Simulation summary

MgZn3Se4 (P-43m), Cu on Mg's site, an ordered alloy; r2SCAN with HSE06 band edges (remark: such peaks were too low in GaN; this method missed its lab check on levels); PL band maximum ħω_max for radiative capture of a CBM electron in charge state 0: 1.41 eV
quartz-type GeO₂, Pd replacing Ge; r2SCAN with HSE06 band edges (remark: such peaks were too low in GaN); E_em (radiative h⁺ capture, initial charge -1): 2.24 eV